{"formula": "In2SnTe3", "sg": "Immm", "xc": "r2SCAN+rVV10", "mass per unit volume [g cm⁻³]": 6.65, "decomposition energy (negative if stable) [meV atom⁻¹]": 46, "cohesive energy Ec [eV atom⁻¹]": 3.03, "electronic density of states at the Fermi level N(EF) [per eV per atom]": 0.47}
{"formula": "KSb2Se4", "sg": "P-1", "xc": "r2SCAN+rVV10", "mass per unit volume [g cm⁻³]": 4.87, "decomposition energy (negative if stable) [meV atom⁻¹]": -3, "cohesive energy Ec [eV atom⁻¹]": 3.05}
{"formula": "YZr3In2", "sg": "P4/mmm, tetragonal", "xc": "r²SCAN", "mass per unit volume [g cm⁻³]": 6.85, "decomposition energy (negative if stable) [meV atom⁻¹]": 85, "cohesive energy Ec [eV atom⁻¹]": 4.65, "electronic density of states at the Fermi level N(EF) [per eV per atom]": 0.87}
{"formula": "Cs4NiPdSbP3", "sg": "P2_1/m, monoclinic", "xc": "r²SCAN", "mass per unit volume [g cm⁻³]": 4.55, "decomposition energy (negative if stable) [meV atom⁻¹]": 42, "cohesive energy Ec [eV atom⁻¹]": 3.01}
{"formula": "HfV3O8", "sg": "Pc, monoclinic", "xc": "r2SCAN+U", "mass per unit volume [g cm⁻³]": 6.01, "decomposition energy (negative if stable) [meV atom⁻¹]": 52}
{"formula": "Li2Ag2ScTe4", "sg": "P-3m1", "xc": "optB86b-vdW", "mass per unit volume [g cm⁻³]": 5.85, "decomposition energy (negative if stable) [meV atom⁻¹]": 47, "electronic density of states at the Fermi level N(EF) [per eV per atom]": 0.37}
{"formula": "SiTeS", "sg": "P3_221, trigonal", "xc": "r²SCAN", "mass per unit volume [g cm⁻³]": 2.42, "decomposition energy (negative if stable) [meV atom⁻¹]": 48, "cohesive energy Ec [eV atom⁻¹]": 3.67}
{"formula": "AgZnSiTe3", "sg": "P21/c", "xc": "r²SCAN", "mass per unit volume [g cm⁻³]": 5.23, "decomposition energy (negative if stable) [meV atom⁻¹]": 37, "cohesive energy Ec [eV atom⁻¹]": 2.87}
{"formula": "AgNbS2", "sg": "P6_3/mmc, hexagonal", "xc": "r2SCAN+rVV10", "mass per unit volume [g cm⁻³]": 5.83, "decomposition energy (negative if stable) [meV atom⁻¹]": -13, "cohesive energy Ec [eV atom⁻¹]": 4.95}
{"formula": "PbSn9O20", "sg": "P2/m, monoclinic", "xc": "r2SCAN+rVV10", "mass per unit volume [g cm⁻³]": 7.25, "decomposition energy (negative if stable) [meV atom⁻¹]": 6, "cohesive energy Ec [eV atom⁻¹]": 4.90}
{"formula": "phosphorus oxynitride", "sg": "P2_12_12_1, orthorhombic", "xc": "r²SCAN", "mass per unit volume [g cm⁻³]": 2.60, "decomposition energy (negative if stable) [meV atom⁻¹]": 33, "cohesive energy Ec [eV atom⁻¹]": 4.92}
{"formula": "La6Ga24Sb29", "sg": "P-3m1, trigonal", "xc": "r²SCAN", "mass per unit volume [g cm⁻³]": 5.67, "decomposition energy (negative if stable) [meV atom⁻¹]": 34, "cohesive energy Ec [eV atom⁻¹]": 3.27, "electronic density of states at the Fermi level N(EF) [per eV per atom]": 0.12}
{"formula": "Pb2Ac2O7", "sg": "Fd-3m", "xc": "r²SCAN", "mass per unit volume [g cm⁻³]": 9.22, "cohesive energy Ec [eV atom⁻¹]": 5.27}
{"formula": "calcium niobium oxynitride", "sg": "Pmc2_1, orthorhombic", "xc": "r²SCAN", "mass per unit volume [g cm⁻³]": 4.80, "decomposition energy (negative if stable) [meV atom⁻¹]": 8, "cohesive energy Ec [eV atom⁻¹]": 6.34}
{"formula": "Ta2B2C", "sg": "R-3m, rhombohedral", "xc": "r²SCAN", "mass per unit volume [g cm⁻³]": 13.26, "decomposition energy (negative if stable) [meV atom⁻¹]": 45, "cohesive energy Ec [eV atom⁻¹]": 7.87, "electronic density of states at the Fermi level N(EF) [per eV per atom]": 0.28}
{"formula": "Tc3N", "sg": "P-3m1, trigonal", "xc": "r²SCAN", "mass per unit volume [g cm⁻³]": 10.70, "decomposition energy (negative if stable) [meV atom⁻¹]": 22, "cohesive energy Ec [eV atom⁻¹]": 6.07, "electronic density of states at the Fermi level N(EF) [per eV per atom]": 0.57}
{"formula": "HfNb2B2N2", "sg": "R-3m, rhombohedral", "xc": "rev-vdW-DF2", "mass per unit volume [g cm⁻³]": 9.50, "decomposition energy (negative if stable) [meV atom⁻¹]": 91, "electronic density of states at the Fermi level N(EF) [per eV per atom]": 0.43}
{"formula": "ZrSn2O6", "sg": "Pnnm, orthorhombic", "xc": "r²SCAN", "mass per unit volume [g cm⁻³]": 6.33, "decomposition energy (negative if stable) [meV atom⁻¹]": 27, "cohesive energy Ec [eV atom⁻¹]": 5.72}
{"formula": "K2WMo2ReO12", "sg": "P4/mmm, tetragonal", "xc": "r²SCAN", "mass per unit volume [g cm⁻³]": 6.01, "decomposition energy (negative if stable) [meV atom⁻¹]": 47, "cohesive energy Ec [eV atom⁻¹]": 5.59, "electronic density of states at the Fermi level N(EF) [per eV per atom]": 0.13}
{"formula": "Y2NbRu2", "sg": "Fdd2, orthorhombic", "xc": "r²SCAN", "mass per unit volume [g cm⁻³]": 7.34, "decomposition energy (negative if stable) [meV atom⁻¹]": 62, "cohesive energy Ec [eV atom⁻¹]": 5.73, "electronic density of states at the Fermi level N(EF) [per eV per atom]": 0.92}
{"formula": "CaSc4B4ON2", "sg": "P3m1", "xc": "r²SCAN", "mass per unit volume [g cm⁻³]": 3.84, "decomposition energy (negative if stable) [meV atom⁻¹]": 53, "cohesive energy Ec [eV atom⁻¹]": 6.28}
{"formula": "HfTaCo", "sg": "P4/mbm", "xc": "r²SCAN", "mass per unit volume [g cm⁻³]": 14.19, "decomposition energy (negative if stable) [meV atom⁻¹]": 136, "cohesive energy Ec [eV atom⁻¹]": 6.49, "electronic density of states at the Fermi level N(EF) [per eV per atom]": 0.99}
{"formula": "LaBiOSe2", "sg": "P4/nmm, tetragonal", "xc": "r2SCAN+rVV10", "mass per unit volume [g cm⁻³]": 6.96, "decomposition energy (negative if stable) [meV atom⁻¹]": -5, "cohesive energy Ec [eV atom⁻¹]": 4.93}
{"formula": "ZrNb6S8", "sg": "P-6m2, hexagonal", "xc": "r²SCAN", "mass per unit volume [g cm⁻³]": 5.94, "decomposition energy (negative if stable) [meV atom⁻¹]": 98, "cohesive energy Ec [eV atom⁻¹]": 5.72, "electronic density of states at the Fermi level N(EF) [per eV per atom]": 0.49}